DFT results

Crystal & System & Theory & Remark & Result \\
\hline
gas-phase dissociation Mg(EtCp)2 → Mg(EtCp) + EtCp & - & r2SCAN-D4//ωB97X-D3(BJ) & not checked against measurements & bond cleavage energy at 0 K 3.23 eV \\
(0001) surface of wurtzite CoO bearing 5.7 bridging OH groups per square nanometre, representing cobalt native oxide & reaction HfCl4 → HfCl3* + Cl* at a full inhibitor layer of acetic acid (bound by AcOH + OH* → C2H3O2* + H2O; 5.7 per nm²), less one molecule per cell,, supercell area of 1.40 nm² & rev-vdW-DF2//r2SCAN+rVV10 & not checked against measurements; from a constrained structure, not a true saddle; this method nearly closes the oxide's gap & apparent barrier (transition state vs. separated reactants) -1.32 eV; barrier height measured from the adsorbed state 0.45 eV; shift of the transition-state energy by the inhibitor, inhibited less uninhibited surface, each at its best site 1.03 eV \\